SnS₂(0001) on Mg₂Si(110) | r2SCAN+rVV10 | ideal work of separation 0.89 J/m2 | closest atomic contact across the interface 2.17 Å | interfacial dipole 1.46 eV
Fm-3m Al(110) on C2/c VS4(010) | r2SCAN+rVV10 (remark: this method failed a lab check: work of separation) | ideal work of separation 1.45 J/m2
CoAl₂O₄(111) on MgB₉N(0001) | r2SCAN+rVV10 | ideal work of separation 2.17 J/m2 | closest atomic contact across the interface 1.47 Å | interfacial dipole 0.48 eV
Pnma TaVO5(010) on Fm-3m SrF2(111) | r2SCAN+rVV10 | ideal work of separation 0.97 J/m2 | closest atomic contact across the interface 1.97 Å | interfacial dipole 1.80 eV
P41212 TeO2(110) on C2/c Nb2O5(111) | r2SCAN+rVV10 | ideal work of separation 1.08 J/m2 | closest atomic contact across the interface 1.91 Å | interfacial dipole -1.59 eV
Cmcm TaB(010) on P42/nmc HfO2(001) | r2SCAN+rVV10 (remark: this method failed a lab check: work of separation) | ideal work of separation 3.03 J/m2
Ba₃In₂O₆(001) on NdN(100) | r2SCAN+rVV10 | ideal work of separation 0.63 J/m2 | closest atomic contact across the interface 2.73 Å | interfacial dipole -0.75 eV
Cmcm ZrSi2(021) on P63/mmc Be(10-10) | r2SCAN+rVV10 | ideal work of separation 2.33 J/m2 | closest atomic contact across the interface 2.10 Å | work function difference (film minus the substrate) 0.27 eV
Im-3m Mo(110) on P63/mmc Dy(0001) | r2SCAN+rVV10 | ideal work of separation 3.55 J/m2 | closest atomic contact across the interface 2.80 Å | work function difference (film minus the substrate) 1.31 eV
P63/mmc Co(10-10) on C2/m Ni3Sn4(001) | r2SCAN+rVV10 | ideal work of separation 2.84 J/m2 | closest atomic contact across the interface 2.31 Å | work function difference (film minus the substrate) 0.42 eV
P63/mmc MoSe2(0001) on P-3c1 Mg4Ta2O9(0001) | r2SCAN+rVV10 | ideal work of separation 0.41 J/m2 | closest atomic contact across the interface 2.86 Å | interfacial dipole -0.04 eV
P63/mmc Re(0001) on Pca21 ZrO2(110) | r2SCAN+rVV10 (remark: this method failed a lab check: work of separation) | ideal work of separation 1.99 J/m2
SnO₂(110) on BeS(110) | r2SCAN+rVV10 | ideal work of separation 0.65 J/m2 | closest atomic contact across the interface 1.59 Å | interfacial dipole -0.01 eV
SiTe₂(0001) on Dy(0001) | r2SCAN+rVV10 | ideal work of separation 2.57 J/m2 | closest atomic contact across the interface 2.85 Å | work function difference (film minus the substrate) 1.63 eV
La₂Si₂O₇(100) on BaAgSb(0001) | r2SCAN+rVV10 | ideal work of separation 1.23 J/m2 | closest atomic contact across the interface 2.57 Å | interfacial dipole -0.24 eV
ScAl₃N₄(010) [wurtzite (11-20)] on ZnO(112̄0) | r2SCAN+rVV10 | ideal work of separation 3.71 J/m2 | closest atomic contact across the interface 1.84 Å | interfacial dipole -0.83 eV